According to optB88-vdW//rev-vdW-DF2, the reaction H2* → 2 H* on Al-terminated RuAl(100) precovered with 20.5 H per nm² (1.07 nm² cell) (remark: not checked against measurements) has a reaction energy relative to isolated adsorbed species, without coadsorbate interactions of 0.08 eV. According to r2SCAN+rVV10, the reaction La-O + HCl → La-Cl + H-O of one molecule with one La-O bond in amorphous LaAlO3 (at one 2.67 Å bond picked as typical, with the attacked La bonded to 7 O, and the leaving O to 1 Al and 3 La at angles of 100°, 102° and 103° to the bond) (remark: this method missed its lab check on reaction energies; a learned potential made the glass; other bonds change too; the search is unsure in glasses with a metal; the molecule falls apart with no barrier; includes a lasting rearrangement of the glass) has an energy of reaction from the separated gas molecule and glass, negative when energetically favored of 0.52 eV. At the r2SCAN+rVV10//rev-vdW-DF2 level, NH2* + O* → NH* + OH* on Ir(100) (remark: not checked against measurements) shows a reaction energy relative to isolated adsorbed species, without coadsorbate interactions of 0.09 eV. At the RPBE//rev-vdW-DF2 level, the reaction CH2CHCH* + O* → CHCHCH* + OH* on Pt(111) (remark: not checked against measurements) shows a reaction energy relative to isolated adsorbed species, without coadsorbate interactions of 0.16 eV. At the r2SCAN+rVV10//rev-vdW-DF2 level, the elementary step SiH2OCH(CH3)2* → CH3CH(CH3)O* + SiH2* over Si/Ti-terminated C54-TiSi2(131) with lattice axes ordered a < b < c (remark: not checked against measurements) shows a reaction energy relative to isolated adsorbed species, without coadsorbate interactions of -0.32 eV. At the ωB97M-V//r2SCAN+rVV10 level, the ligand transfer F* + Al(C2H5)3 → C2H5* + AlF(C2H5)2, which hands C2H5 to a top Al atom (originally bonded to 3 O and 3 F) on fluorinated alpha-Al2O3(0001), 15.3 F/nm² (1.37 nm² cell) (remark: not checked against measurements; a surface atom is also pulled from its site; the product has a lower form) shows an E_rxn, isolated reactants to isolated products of 2.03 eV and an energy change on desorption of the gaseous product of 1.89 eV. At the RPBE//rev-vdW-DF2 level, C2H5(ads) → C2H4(ads) + H(ads) on HfSi(210) (Si termination, b < c < a setting) (remark: not checked against measurements) shows a reaction energy relative to isolated adsorbed species, without coadsorbate interactions of 0.25 eV. At the rev-vdW-DF2//r2SCAN+rVV10 level, the reaction Zn(C2H5)2(g) + NH2* → NH(ZnC2H5)* + C2H6(g) (exchange with a surface group; the two bonds swap partners) at a surface Al atom on otherwise clean AlN(10-10) (a neighbouring N bears H, 1.23 nm² cell) (remark: not checked against measurements) shows an E(separated products) − E(separated reactants) of -1.59 eV, a net energy change for adsorption plus surface reaction, starting from separated reactants and excluding product desorption of -2.01 eV and an energy required to desorb the gaseous product of 0.42 eV.